Computed values

compound	space group	case	functional	remark	result
alpha-aluminium oxide	-	As_Al center, total magnetic moment 0 μB for q = +2 and 1 μB for q = +1	HSE06	one charge is never the lowest (negative U); from an extrapolated curve; such barriers missed their lab check, and real ones can be far lower	ΔE_b for electron capture, q = +2 (classical, from potential energy curves along the configuration coordinate) 0.54 eV
4H-silicon carbide	-	Hᵢ-Mg_Si pair, Si site with quasi-cubic stacking, spin magnetic moments of 2 μB in the +1 charge state and 1 μB in the 0 charge state, with the +1 state in a metastable atomic configuration	HISS	the carrier moves to other atoms on the way, and a lower barrier may exist; such barriers missed their lab check, and real ones can be far lower	classical hole capture barrier at charge 0 from the configuration coordinate diagram 0.00 eV; Marcus barrier height for hole trapping at the defect with charge 0 0.00 eV
wurtzite GaN	P63mc	Zn on Ga's site next to a vacancy of Ga, net spin 1 μB at charge +1 and 0 μB at charge 0	HSE06	the same atoms are lower as another defect; such barriers missed their lab check, and real ones can be far lower	ΔE_b for electron capture, q = +1 (classical, from potential energy curves along the configuration coordinate) 0.75 eV; Marcus electron-capture barrier, q = +1 0.92 eV; Marcus barrier height for hole trapping at the defect with charge 0 0.10 eV
ordered Hf₀.₅Zr₀.₅O₂	No. 7	Hᵢ-C_O pair, on the O sublattice with 1 Hf and 2 Zr neighbours, average bond length 2.11 Å, total magnetization 0 μB for q = +3 and 1 μB for q = +2, in a metastable structure at q = +2	DD-r2SCAN	it has rearranged away from the named sites; one charge is never the lowest (negative U); the carrier changes its orbital on the way; the host also self-traps holes; such barriers missed their lab check, and real ones can be far lower	classical hole capture barrier at charge +2 from the configuration coordinate diagram 0.13 eV; Marcus barrier height for hole trapping at the defect with charge +2 0.06 eV
monoclinic HfO2	P21/c	Lu on Hf's site next to Lu on Hf's site, net spin 1 μB at charge +1 and 0 μB at charge 0	DD-r2SCAN	the host also self-traps holes; from an extrapolated curve; such barriers missed their lab check, and real ones can be far lower	classical hole capture barrier at charge 0 from the configuration coordinate diagram 0.01 eV; Marcus barrier height for hole trapping at the defect with charge 0 0.02 eV
silicon	-	Pt_Si-Ge_Si pair, total magnetic moment 1 μB for q = +1 and 0 μB for q = 0	r²SCAN	the spin is unsure; the pair isn't bound at some charges; the carrier changes its orbital on the way; from an extrapolated curve; such barriers missed their lab check, and real ones can be far lower	classical hole capture barrier at charge 0 from the configuration coordinate diagram 0.05 eV
zinc-blende Si₀.₅Ge₀.₅	-	Oᵢ-V_Ge pair, ordered-alloy cell, spin magnetization 0 μB with defect charge 0 and 1 μB with defect charge -1, defect charge -1 taken in a metastable atomic arrangement	HSE06	from an extrapolated curve; such barriers missed their lab check, and real ones can be far lower	classical hole capture barrier at charge -1 from the configuration coordinate diagram 0.95 eV
zinc-blende GaAs	F-43m	S on As's site next to interstitial H, net spin 0 μB at charge +2 and 1 μB at charge +1, in a metastable form at charge +1	r²SCAN	one charge is never the lowest (negative U); the pair isn't bound at some charges; from an extrapolated curve; such barriers missed their lab check, and real ones can be far lower	ΔE_b for electron capture, q = +2 (classical, from potential energy curves along the configuration coordinate) 0.00 eV; Marcus electron-capture barrier, q = +2 0.00 eV; Marcus barrier height for hole trapping at the defect with charge +1 0.09 eV
rutile (titania)	-	Al_Ti center, total magnetic moment 2 μB for q = +1 and 1 μB for q = 0	HSE06	the carrier changes its orbital on the way; depends on the cell's size; from an extrapolated curve; such barriers missed their lab check, and real ones can be far lower	ΔE_b for electron capture, q = +1 (classical, from potential energy curves along the configuration coordinate) 0.59 eV; Marcus electron-capture barrier, q = +1 0.61 eV
monoclinic ZrO2	P21/c	Pd on Zr's site, net spin 2 μB at charge +2 and 1 μB at charge +1, in a metastable form at charge +1	HSE06	the same atoms are lower as another defect; the host also self-traps holes; such barriers missed their lab check, and real ones can be far lower	classical hole capture barrier at charge +1 from the configuration coordinate diagram 0.08 eV
alpha-quartz SiO2	P3221	Mg on Si's site next to P on Si's site, net spin 1 μB at charge 0 and 0 μB at charge -1	HSE06	such barriers missed their lab check, and real ones can be far lower	classical hole capture barrier at charge -1 from the configuration coordinate diagram 1.00 eV; Marcus barrier height for hole trapping at the defect with charge -1 0.26 eV
hexagonal lanthanum(III) oxide	No. 164	Bi_La center, total magnetic moment 1 μB for q = -1 and 0 μB for q = -2	HSE06	one charge is never the lowest (negative U); the same atoms are lower as another defect; such barriers missed their lab check, and real ones can be far lower	ΔE_b for electron capture, q = -1 (classical, from potential energy curves along the configuration coordinate) 0.03 eV; Marcus electron-capture barrier, q = -1 0.03 eV
β-gallia	-	Hᵢ-S_O pair, 3-fold Ga-coordinated O site, mean distance 1.91 Å, total magnetic moment 0 μB for q = +3 and 1 μB for q = +2	r²SCAN	one charge is never the lowest (negative U); the pair isn't bound at some charges; one vibration describes it poorly; the host also self-traps holes; such barriers missed their lab check, and real ones can be far lower	classical hole capture barrier at charge +2 from the configuration coordinate diagram 0.54 eV
InGaZnO4	P2/m	Hf on In's site next to interstitial F, with its cations ordered, on the In site with 6 O neighbours at a mean 2.19 Å, net spin 0 μB at charge +2 and 1 μB at charge +1	HSE06	the same atoms are lower as another defect; such barriers missed their lab check, and real ones can be far lower	classical hole capture barrier at charge +1 from the configuration coordinate diagram 0.68 eV
cubic yttrium(III) oxide	No. 206	N_O center, total magnetic moment 1 μB for q = +2 and 0 μB for q = +1	DD-r2SCAN	one charge is never the lowest (negative U); the spin is unsure; the host also self-traps holes; such barriers missed their lab check, and real ones can be far lower	classical hole capture barrier at charge +1 from the configuration coordinate diagram 0.38 eV; Marcus barrier height for hole trapping at the defect with charge +1 0.38 eV
aluminum nitride	-	V_N-Ca_Al pair, total magnetic moment 1 μB for q = -1 and 0 μB for q = -2	r²SCAN	a lower electronic state was found; such barriers missed their lab check, and real ones can be far lower	ΔE_b for electron capture, q = -1 (classical, from potential energy curves along the configuration coordinate) 0.09 eV; Marcus electron-capture barrier, q = -1 0.09 eV
c-boron nitride	-	V_N center, total magnetic moment 1 μB for q = 0 and 0 μB for q = -1	HISS	a lower electronic state was found; such barriers missed their lab check, and real ones can be far lower	ΔE_b for electron capture, q = 0 (classical, from potential energy curves along the configuration coordinate) 0.00 eV; Marcus electron-capture barrier, q = 0 0.01 eV; Marcus barrier height for hole trapping at the defect with charge -1 1.85 eV
beta-Si3N4	P63/m	Ge on Si's site next to Hf on Si's site, net spin 0 μB at charge 0 and 1 μB at charge -1	HISS	one charge is never the lowest (negative U); the pair isn't bound at some charges; such barriers missed their lab check, and real ones can be far lower	ΔE_b for electron capture, q = 0 (classical, from potential energy curves along the configuration coordinate) 0.08 eV; Marcus electron-capture barrier, q = 0 0.02 eV
zircon-type hafnium orthosilicate	-	Cu_Hf center, total magnetic moment 2 μB for q = -1 and 1 μB for q = -2	HISS	from an extrapolated curve; such barriers missed their lab check, and real ones can be far lower	classical hole capture barrier at charge -2 from the configuration coordinate diagram 0.08 eV
bixbyite indium sesquioxide	-	V_In-Sn_In pair, first In site 6-coordinate by O, mean 2.18 Å, second In site 6-coordinate by O, mean 2.19 Å, spin-only moments 2 μB (charge +2) and 1 μB (charge +1)	DD-r2SCAN	the host also self-traps holes; from an extrapolated curve; such barriers missed their lab check, and real ones can be far lower	classical hole capture barrier at charge +1 from the configuration coordinate diagram 0.00 eV
cadmium telluride	-	Zr_Cd center, total magnetic moment 0 μB for q = +2 and 1 μB for q = +1	r²SCAN	such barriers missed their lab check, and real ones can be far lower	ΔE_b for electron capture, q = +2 (classical, from potential energy curves along the configuration coordinate) 0.07 eV; Marcus electron-capture barrier, q = +2 0.07 eV; classical hole capture barrier at charge +1 from the configuration coordinate diagram 0.34 eV; Marcus barrier height for hole trapping at the defect with charge +1 0.30 eV
tetragonal rutile stannic oxide	-	N_O center, total magnetic moment 0 μB for q = +5 and 1 μB for q = +4	DD-r2SCAN	it has rearranged away from the named sites; the same atoms are lower as another defect; an unsure charge correction; from an extrapolated curve; such barriers missed their lab check, and real ones can be far lower	ΔE_b for electron capture, q = +5 (classical, from potential energy curves along the configuration coordinate) 0.42 eV